Computed values

Formula	Functional	Remark	Calculated Eg (insulator) [eV]
amorphous Mg0.9P0.1O1.15 on GaN	dielectric-dependent PBE0	a learned potential made the glass	6.278
a-Ga0.5Ta0.5O1.45N0.36 deposited on GaN	dielectric-dependent PBE0	a learned potential made the glass	4.679